Calculated properties

Within PBEsol, gamma'-molybdenum monocarbide (at 4 gigapascals) is found to have a mean atomic volume of 10.1 Å³/atom. Within r²SCAN+SOC, rhombohedral Sc2GaP (R-3m) is found to have a mean atomic volume of 20.1 Å³/atom. Within SCAN+rVV10, trigonal Sn2PtS6 (P-3m1) is found to have a mean atomic volume of 21.7 Å³/atom. Within optPBE-vdW, orthorhombic Ba2Br5 (Ibam) ((001) plane strained biaxially by -0.75%) is found to have a mean atomic volume of 33.3 Å³/atom.